HISS run on Cu₄IrNiAl₆ (P4mm, tetragonal), at the lattice parameters of Ru₄IrNiAl₆ finished: electronic density of states near the Fermi level (within about 0.4 eV) = 0.203 states/eV per atom
HSE06 run on Ba₄Zn₆TlSiSn₈ (I4̄2m, tetragonal) (remark: doubtful) finished: electronic density of states near the Fermi level (within about 0.4 eV) = 0.218 states/eV per atom